Compound, System, Functional, Remark, "E_seg at the most favorable segregation site, relative to a substitutional site in bulk Ru (negative if bound) [eV]"
Ta at the (10-12)[1-210] symmetric tilt grain boundary in hcp Ru, one solute atom per 0.69 nm², RPBE, the same calculation in r2SCAN missed its lab check, -0.48